Calculated properties

## ZrVSnSe6 (Cm)
rVV10 results
magnetization M: 0.11 μ_B/atom

## ZrNbGe2Sb2 (P4mm), V_Zr[0] center, 24 atoms/cell
optB88-vdW results
near-Fermi-level density of states (DOS, window half-width ≈ 0.4 eV): 0.378 states/eV per atom

## BeNaAgSiSe4 (I-4)
MVS results
electron band mass: 0.24 m_0

## (010)-oriented MgLa2IrO6 surface (P21/c), thickness t = 5.6 Å
HISS results
computed band-gap energy: 2.48 eV

## (100)-oriented ZrMn2P2 surface (I4/mmm), thickness t = 7.6 Å
DFT-LDA results
remark: doubtful: it includes the strain energy of another functional's geometry
surface energy per unit area: 2.88 J/m2

## AgAlSTe (Cc)
WC results
formation energy: -0.52 eV per atom

## Nb4NiInC2 (P-6m2), In_Nb[0] center (site 2 of 2), 32 atoms/cell
r2SCAN meta-GGA results
avg. 1NN radial relaxation around the defect (+ outward, − inward): 0.056 angstrom
largest displacement magnitude among host-lattice atoms: 0.341 angstrom

## HfNb2Te6 (C2/m)
HSE06+D3(BJ) results
near-Fermi-level density of states (DOS, window half-width ≈ 0.2 eV): 0.395 states/eV per atom

## MgCd2SSe2 (P3m1)
PET-OMat-S (machine-learned potential) results
mean atomic volume: 21.8 Å³/atom

## Co6BPb2 (Fm-3m)
GGA-PBEsol results
magnetization M: 0.34 μ_B/atom

## Sc4SeS3 (Cmmm), Br_S center (site 1 of 2), 1/12 substitution
PET-MAD-S 1.6 (machine-learned potential) results
ΔE_sub: 2.57 eV

## (100)-oriented ThAsS surface (P4/nmm), thickness t = 9.9 Å
HSE06 hybrid DFT results
near-Fermi-level density of states (DOS, window half-width ≈ 0.2 eV): 0.267 states/eV per atom

## (11-20)-oriented TiPdGe surface (P-6m2), thickness t = 4.3 Å
GGA-PBEsol results
near-Fermi-level density of states (DOS, window half-width ≈ 0.2 eV): 1.037 states/eV per atom

## Ti3V2CrC6 (C2/m), Hf substituting for Ti (site 1 of 2), 1 in 6
MS0 results
near-Fermi-level density of states (DOS, window half-width ≈ 0.4 eV): 0.293 states/eV per atom
spin polarization around the Fermi energy: 4.46 %
net spin magnetic moment per cell: 4.363 Bohr magnetons
maximum local spin moment: 2.017 Bohr magnetons

## V5Al3 (C2/m)
r2SCAN meta-GGA results
near-Fermi-level density of states (DOS, window half-width ≈ 0.4 eV): 0.809 states/eV per atom

## ScZrP2 (P4/mmm), As_P center (next to 2 Sc and 4 Zr), 1/16 substitution
r2SCAN+SOC results
near-Fermi-level density of states (DOS, window half-width ≈ 0.4 eV): 0.316 states/eV per atom

## CsCl-type CaPd (Pm-3m), (110) surface, 12.3 Å film
HSE06 hybrid DFT results
remark: doubtful
near-Fermi-level density of states (DOS, window half-width ≈ 0.2 eV): 0.327 states/eV per atom

## Zr2TiC3 (I4/mmm), neutral Zr vacancy, 30-atom cell
r2SCAN+SOC results
near-Fermi-level density of states (DOS, window half-width ≈ 0.4 eV): 0.262 states/eV per atom

## (100)-oriented SrTeF6 surface (C2/m), thickness t = 8.9 Å
HISS+SOC results
electron affinity: 1.93 eV

## (100)-oriented YZnNiGe2 surface (I-4m2), thickness t = 8.0 Å
HISS results
E_vac − EF: 4.16 eV

## (110)-oriented La2Ni3 surface (Cmce), thickness t = 4.4 Å
r2SCAN meta-GGA results
remark: doubtful: it includes the strain energy of another functional's geometry
surface energy per unit area: 0.83 J/m2

## AgAuAl2O4 (P-6m2)
mBEEF results
harmonic mean of the directional hole effective masses: 0.456 m_0

## Zr4TiC5 (R-3m), Ti_Zr[0] center (site 1 of 2), 30-atom supercell, referenced to the pure elements
r2SCAN+SOC results
remark: doubtful: it includes the strain energy of another functional's geometry
formation enthalpy: 0.48 eV

## (110)-oriented W5Mo surface (P4/mmm), thickness t = 8.9 Å
HSE06 hybrid DFT results
E_vac − EF: 4.96 eV